Computed values

At the r2SCAN+rVV10 level, Zr₂TiSnS₈ (space group C2/m, No. 12) (C2/m order with 33% unlike pairs) (remark: doubtful: it includes the strain energy of another functional's geometry) shows a ΔEf of -1.42 eV atom⁻¹. According to revPBE, Ba2TiTaO6 (space group P4/mmm) (+2.4% uniaxial strain along [001]) has an atomic volume of 14.1 Å^3/atom. At the PET-OMat-S (machine-learned potential) level, HfTaN2 (space group P4/mmm) shows an atomic volume of 11.2 Å^3/atom. At the PBEsol level, Na₂SiBrI₅ (space group I4mm, No. 107) shows a mass density of 3.824 g/cm³, a ⟨dNN⟩ of 2.726 Å, a cell length a of 7.853 Å, a lattice constant c of 11.10 Å and a ⟨dNN⟩ (Na site, 12-fold coordination) of 3.938 Å.